Calculated properties

TPSS predicts that Ga2GeO6Si (P31m) (at a pressure of 12 GPa) has a hole mass (harmonic mean over directions) of 0.924 m_e.
rSCAN predicts that BaO6SrZr2 (Imm2) (under uniaxial strain of -1% in the [100] direction) (remark: doubtful) has a hole mass (harmonic mean over directions) of 2.374 m_e.
HLE16 gives NaBe2Zn2P3 (R3m) (R3m order with 67% unlike pairs) a hole mass (harmonic mean over directions) of 0.420 m_e and a median energy of the optical transitions of 4.975 eV.
PBEsol predicts that Na4KI5 (R-3m) has a hole mass (harmonic mean over directions) of 0.859 m_e.
PBEsol predicts that barium orthogermanate (Ba2GeO4) (P21/c) (using the Sr2GeO4 cell parameters) has a hole mass (harmonic mean over directions) of 1.845 m_e.
r2SCAN gives Al4As3CdSbSe (Pm) ((100)-plane biaxial strain: +2.25%) a hole mass (harmonic mean over directions) of 0.302 m_e, an energy relative to the unstrained cell of 10.62 meV/atom and a mean in-plane stress, positive in tension of 2.974 GPa.
LDA gives BiPSr2Zn (P21/m) (remark: doubtful: the gap is so narrow that the bands may be inverted) a hole mass (harmonic mean over directions) of 0.068 m_e.
PBEsol gives GeInO3 (P-31m) a hole mass (harmonic mean over directions) of 0.801 m_e, a shear modulus (Hill average) of 43.36 GPa, a Young's modulus (Hill average) of 114.6 GPa, an elastic constant C11 of 206.5 GPa and an elastic constant C12 of 84.18 GPa.
PBEsol predicts that AuCs2Sb (Cmcm) has a hole mass (harmonic mean over directions) of 1.043 m_e, a shear modulus (Hill average) of 5.01 GPa, a Young's modulus (Hill average) of 13.46 GPa, a Poisson's ratio (Hill average) of 0.343 and a longitudinal speed of sound in a polycrystal of 1.871 km/s.
r2SCAN predicts that C3N6Y2 (C2/m) (uniaxial [010] strain of +2%, laterally clamped) (remark: doubtful) has a hole mass (harmonic mean over directions) of 1.608 m_e.
PBEsol+D3(BJ) predicts that Ba2O3Zn (Immm) (under uniaxial strain of -1% in the [100] direction) (remark: doubtful) has a hole mass (harmonic mean over directions) of 1.484 m_e.
r2SCAN gives Ta2O5 (C2/m) (+1.6% uniaxial strain along [001]) (remark: doubtful: it relaxed to a cell whose proportions differ from the given one's by over 8%) a hole mass (harmonic mean over directions) of 1.277 m_e, an energy relative to the unstrained cell of -0.070 meV/atom and a uniaxial stress, positive in tension of 0.113 GPa.